dried a-SiO2 substrate with strained Si exposed at the surface and free OH at 1.4 groups/nm², reaction O-H* + GeCl4 → O-GeCl3* + HCl, 1.45 nm² cell by ωB97M-V//r2SCAN+rVV10 (remark: r2SCAN+rVV10 missed its lab check on barriers; one patch of a glass that a learned potential made; the slab has a lower form) => activation energy Ea referenced to the adsorbed state 1.27 eV, apparent barrier (transition state vs. separated reactants) 0.65 eV
Se–Ru pair (neutral atoms, isolated), lowest electronic state found by scalar-relativistic r2SCAN => energy of the next electron configuration found above the lowest at 1 Å separation 0.73 eV, energy of the next electron configuration found above the lowest at 1.1 Å separation 0.03 eV, energy of the next electron configuration found above the lowest at 1.2 Å separation 0.08 eV, energy of the next electron configuration found above the lowest at 1.3 Å separation 0.34 eV, energy of the next electron configuration found above the lowest at 1.4 Å separation 0.49 eV, energy of the next electron configuration found above the lowest at 1.5 Å separation 0.42 eV
Rh_2 cluster on the clean m-HfO2(-111) surface, lowest form found, unreacted with the surface by rev-vdW-DF2 (remark: the same calculation in r2SCAN+rVV10 missed its lab check; rests on an intact structure that is metastable against reacting with the surface) => −E_form per atom of the adsorbed cluster, relative to isolated adatoms (positive = stable) 0.74 eV, energy required to detach a single atom from the cluster onto the bare surface as an isolated adatom 1.48 eV
AlN with 16.7% cation-site Lu doping in the layered-hexagonal (h-BN-type) phase, layers held planar, stress-free, one quasi-random Al40Lu8N48 cell by DFT (LDA) (remark: not checked against measurements) => a-axis lattice constant 3.368 angstrom, lattice constant c 4.259 angstrom